We ran r2SCAN with HSE06 band edges on Ge on Y's site in YAG (Y3Al5O12) [Ia-3d] (remark: this method missed its lab check on levels) and found that its zero-phonon energy for hole capture at a centre of charge -1 is 3.20 eV, its structural relaxation energy after a defect of charge -1 captures a hole is 1.33 eV, its mean phonon energy of the q → q + 1 hole-capture transition with q = -1 is 46 meV, its S (Huang–Rhys, lower bound) for h⁺ capture at q = -1 is 29.0, its classical hole capture barrier (q = -1) is 0.65 eV and its emission FWHM at 300 K for hole capture in charge state -1 is 0.69 eV.
When polar orthorhombic HfO2 (space group 29) with cation-site Mg at 9.38% and compensating O vacancies on 4.69% of the O sublattice (zero stress, single Hf29Mg3O61 SQS, single domain, axis 1 ∥ long axis, axis 3 ∥ P (fluorite reference)) is calculated with r2SCAN+rVV10 (remark: functionals disagree widely), the clamped-ion piezoelectric constant e33 is 0.49 C/m2 and the ion-relaxation contribution to e33 is -1.40 C/m2.
We ran LAK ΔSCF on r2SCAN geometries on an In atom (with a share of the trapped electrons; neighbours O at 2.17, 2.20, 2.23, 2.27 and 2.57 Å; nearest metal Ga at 2.82 Å; 1.77 Å from the defect) at an O vacancy (charge 0; the missing O was bonded to 1 In, 1 Ga and 1 Zn; nearest metals Ga at 1.4 Å, In at 1.8 Å, Zn at 2.5 Å, In at 3.5 Å and In at 3.5 Å) in amorphous phase of In-Ga-Zn-O with 1:1:4 cation stoichiometry (remark: not checked against measurements; a learned potential made the glass) and found that its EB(In 3d) − ⟨EB(In 3d, defect-free film)⟩ is -0.25 eV.
When interstitial Ge in diamond cubic Si [Fd-3m] (net spin 1 μB at charge +1 and 0 μB at charge 0, in a metastable form at charge +1) is calculated with HISS (remark: one charge is never the lowest (negative U); from an extrapolated curve; such barriers missed their lab check, and real ones can be far lower), the classical activation energy for electron capture at charge +1, from the CC diagram is 0.47 eV and the ΔEb for hole capture, q = 0 (classical, from potential energy curves along the configuration coordinate) is 0.10 eV.